Computed values

When bulk PbI2 (P-3m1) is measured, the band gap is 2.6 eV (300 K). According to HSE06@PBE, a freestanding sheet of 2H-plumbous iodide (4 monolayers) has a computed smallest direct gap of 2.892 eV.
At the rev-vdW-DF2 level, a freestanding sheet of AsITi in P3m1, #156 (2 monolayers) shows a computed smallest direct gap of 0.248 eV.